At the r²SCAN+rVV10 level, the band of the Si-O stretch of OH bonded to Si (the lower in wavenumber of 2 such; 5 modes per cell) on α-quartz SiO₂(101̄0) (7.6 vicinal silanols nm⁻²) (A_cell = 1.3 nm²) (remark: such values missed their lab check in r2SCAN+rVV10) shows a harmonic wavenumber (intensity-weighted mean) of 897 cm-1 and a harmonic wavenumber with D in place of H of 890 cm-1.